Calculated properties

Compound	Symmetry	Case	Functional	Remark	Result
TlCu2Se3	C2/m, no. 12	-	hybrid DFT (HSE06)	-	computed minimum vertical gap between the valence and conduction bands 1.12 eV; computed electronic band gap Eg with SOC included 1.06 eV; mass density 6.55 g/cm3; energy above the convex hull of competing phases 36 meV per atom
Ca3Mo2O7	Cc, no. 9	-	Boltzmann equation in r2SCAN+U	without scattering by spins	κ_lat anisotropy (most conductive over least conductive direction) at T = 300 K calculated with r2SCAN+U 1.3; r2SCAN+U phonon thermal conductivity at 300 K in the direction of poorest heat conduction 4.29 W/m·K; κl,avg (300 K, phonon BTE, r2SCAN+U) 4.97 W/m·K
Sr4TiN4	P-1, no. 2	-	DFT (r2SCAN)	-	a-axis lattice thermal conductivity at 300 K (r2SCAN, phonon BTE) 2.81 W/m·K; lattice thermal conductivity along the b axis at 300 K (BTE, r2SCAN) 2.57 W/m·K; c-axis κ_lat at 300 K from first-principles Boltzmann transport (r²SCAN) 2.56 W/m·K; mean free path above which phonons carry half of the heat at 300 K (Boltzmann transport, r²SCAN) 35.2 nm; isotope-pure κph at T = 300 K, averaged over directions (BTE, r2SCAN) 2.72 W/m·K; r2SCAN BTE 4ph share of heat-carrying phonon scattering at T = 300 K 7.5 %
Mn4RuGa5	P4/mmm, no. 123	-	DFT (r2SCAN)	-	compression modulus 99 GPa
Ti2VO5	C2/c	-	r2SCAN+U with the gap of HSE06, with independent particles	-	film extinction coefficient at 193 nm 1.17; film refractive index at 193 nm 2.19
CuCd2	Fddd, no. 70	-	DFT (r2SCAN)	-	magnetization M 0.00 μB/atom
Nb4CrSi3	I4/mcm, no. 140	-	DFT (r2SCAN)	-	vF (rms) 2.40 10⁵ m/s; ωp (E ∥ a) 1.98 eV; ωp (E ∥ b) 1.98 eV; intraband plasma frequency for c-axis polarisation 1.86 eV
AgMgInTe3	Cm, no. 8	-	DFT (r2SCAN)	-	compression modulus 39 GPa
La3YO6	R-3, no. 148	-	hybrid DFT (HSE06)	-	computed bandgap energy 5.38 eV
Ag2BeSiS4	Pc, no. 7	-	r2SCAN+rVV10	-	modulus of rigidity 24 GPa; Young modulus 65 GPa
La3MgN	Pm-3m	-	DFT (r2SCAN)	-	mass density 5.43 g/cm3; energy above the convex hull of competing phases -35 meV per atom; E_coh per atom 4.37 eV/atom; density of states at the Fermi level 0.86 per eV per atom
Ti2AlC MAX phase	-	-	r2SCAN, for the best-conducting or the mean polarisation	above a zero of ε1 at 1.64 eV that is too damped to count	ħω_p of the lowest plasmon (most conductive polarisation or polarisation average) 16.79 eV
In3TaO7	P-1	-	r2SCAN with the gap of HSE06, with independent particles	-	maximum principal long-wavelength index of refraction 2.14; WDD single-effective-oscillator energy Eo 8.0 eV
Ba2Ta2O7	Cmcm, no. 63	-	r2SCAN with the gap of HSE06, with independent particles	-	maximum principal long-wavelength index of refraction 2.08; WDD single-effective-oscillator energy Eo 8.9 eV
Ba3Lu4O9	R3, no. 146	-	DFT (r2SCAN)	-	formation energy -3.47 eV/atom
Ca4MgSn3	I4/mcm, no. 140	-	r2SCAN+rVV10	-	compression modulus 39 GPa
ScTcSn4	I4/mcm, no. 140	(1 0 2) facet	DFT (r2SCAN)	-	surface energy σ 0.99 J/m²
AgIn3Sb2Te2	P-4m2, no. 115	-	HSEsol	without LO-TO splitting	highest phonon wavenumber at q = 0 (without LO–TO splitting) 189 cm-1
MgHgSnSiP4	I-4, no. 82	(1 0 2) facet	DFT (r2SCAN)	-	surface energy σ 0.78 J/m²
Y4Se7	P-42m, no. 111	-	r2SCAN+rVV10	-	modulus of rigidity 43 GPa; Young modulus 110 GPa
La3Cu2	I4/mmm, no. 139	-	DFT (r2SCAN)	-	computed bandgap energy 0.00 eV
Y3In5O12	Ia-3d, no. 230	-	hybrid DFT (HSE06)	-	computed bandgap energy 3.46 eV
BaSi2B2O8	Pnma	(100) surface	DFT (r2SCAN)	-	ionization energy 6.91 eV
CdInAsS	R3m	-	r2SCAN+rVV10	-	V/N 26.7 A^3/atom